Calculated properties

* rhombohedral Y6Sr7SF30 (space group No. 148): r²SCAN electrons per atom (filled shells, Y 4d) 1.0, band centre from the valence band top (filled shells, Y 4d) -4.66 eV, electrons per atom (filled shells, S 3p) 4.9, band centre from the valence band top (filled shells, S 3p) -0.09 eV, electrons per atom (filled shells, F 2p) 5.7, band centre from the valence band top (filled shells, F 2p) -3.97 eV
* KMgNiCl6 (space group C2): HSE computed least direct gap 1.47 eV